Within SevenNet-0 (machine-learned potential), LaTiO2S (P4/mmm) is found to have a heat of formation of -2.59 eV/atom.